At the r²SCAN level, Mg2GaAsN4 (Pmn21) shows a me* of 0.24 m_0.
According to TASK, SnSi5C6 (P3m1) has a me* of 0.47 m_0.
At the GGA-PBEsol level, LiMgHgSb (F-43m) (remark: doubtful: the gap is so narrow that the bands may be inverted) shows a me* of 0.13 m_0.
At the mTASK level, Ba2SrMgS4 (Cmmm) (remark: doubtful) shows a me* of 0.47 m_0.
According to r²SCAN+D3(BJ), Rb2CdO2 (Ibam) has a me* of 0.36 m_0.
At the TASK level, NaBaAgSnTe3S (P1) shows a me* of 0.60 m_0.
At the r²SCAN level, LaSeS (Cm) shows a me* of 0.59 m_0.
According to LDA, AgBSe2 (Cc) has a me* of 0.60 m_0.
At the BEEF-vdW level, MgSiPBi (I212121) (remark: doubtful: the gap is so narrow that the bands may be inverted) shows a me* of 0.07 m_0.
At the LDA level, MgZn4Te3Se2 (P1) shows a me* of 0.09 m_0.
At the GGA-PBEsol level, NaLiHg2I6 (Cm) shows a me* of 0.27 m_0.
According to r²SCAN, BaMgAsH (P3m1) (remark: doubtful) has a me* of 0.38 m_0.
According to mBJ, MgSiO3 (R32) has a me* of 0.44 m_0.
At the r²SCAN level, InAsS4 (I-4) shows a me* of 0.88 m_0.
At the LDA level, Rb2ZnCl4 (I4/mmm) shows a me* of 0.50 m_0.
At the r²SCAN level, Sn3SiO8 (R-3) shows a me* of 0.21 m_0.
At the LDA level, HgZn3S2Se2 (Pm) shows a me* of 0.09 m_0.
According to HSE06, Cd3HgSSe2Te (Cm) has a me* of 0.09 m_0.
According to GGA-PBEsol, LiIrTe2 (R-3m) has a me* of 0.47 m_0.
According to r²SCAN, MgZn5Te6 (P3m1) has a me* of 0.13 m_0.
At the HLE17 level, Cs2PdO2 (Cmc21) shows a me* of 2.07 m_0.
At the TPSS level, TiSi2C3 (P3m1) (remark: doubtful) shows a me* of 1.02 m_0.
According to r²SCAN+rVV10, Li2PbGeCl6 (R3) has a me* of 1.37 m_0.
At the optB88-vdW level, Ga2Si2O7 (C2/m) shows a me* of 0.36 m_0.
At the r²SCAN level, NaScTe2 (R-3m) shows a me* of 0.62 m_0.
At the HLE16 level, LiAg2BiCl6 (R3) (remark: doubtful) shows a me* of 2.43 m_0.
According to GGA-PBEsol, Ag3TeF (R3) has a me* of 0.83 m_0.
At the GGA-PBEsol level, SrSnS3 (C2/m) shows a me* of 0.76 m_0.
At the GGA-PBEsol level, Mg2Be3STe4 (R3m) shows a me* of 0.28 m_0.
According to SOGGA11, LuAlCO (R-3m) has a me* of 0.39 m_0.
At the r²SCAN level, Li2Ba2SbAs (P-6m2) shows a me* of 0.40 m_0.
According to LDA, ordered ZnSe0.8Te0.2 (Imm2) has a me* of 0.08 m_0.